First-principles data

When Ta substituting for Ga in beta-gallium sesquioxide (#12) (charge +2, on the Ga site with 6 O at 1.94 to 2.07 Å, atom: Ga with 6 O at 1.90 to 2.18 Å, 3.1 Å from the defect) is calculated with r2SCAN, the QTAIM atomic charge of Ga in the ground state is 2.00 e and the defect-induced change in the Bader charge on gallium is 0.00 e.

When Se substituting for N in gallium mononitride (GaN) (charge state +1) is calculated with r2SCAN, the q_Bader(Ga) averaged over 4 atoms 2.3 Å from the defect center is 1.52 e, the q_Bader(N) averaged over 3 atoms 3.2 Å from the defect center is -1.61 e, the Bader charge of one Ga atom 3.3 Å from the defect center is 1.63 e and the q_Bader(N) averaged over 9 atoms 3.3 Å from the defect center is -1.60 e.

We ran r2SCAN on Hg substituting for Ga in monoclinic indium gallium zinc oxide (InGaZnO₄) (#10) (Ga and Zn ordered in rows, charge -1, atom: Ga with 5 O at 1.88 to 1.97 Å, 3.2 Å from the defect) and found that its QTAIM atomic charge of Ga in the ground state is 1.93 e and its defect-induced change in the Bader charge on gallium is 0.00 e.

We ran r2SCAN on F substituting for As in gallium monoarsenide (GaAs) (charge state 0) and found that its q_Bader(Ga) averaged over 2 atoms 2.2 Å from the defect center is 0.86 e, its q_Bader(Ga) averaged over 2 atoms 2.5 Å from the defect center is 0.50 e, its q_Bader(As) averaged over 4 atoms 3.7 Å from the defect center is -0.66 e, its q_Bader(As) averaged over 2 atoms 3.8 Å from the defect center is -0.64 e, its q_Bader(As) averaged over 2 atoms 3.9 Å from the defect center is -0.67 e and its q_Bader(Ga) averaged over 2 atoms 4.2 Å from the defect center is 0.67 e.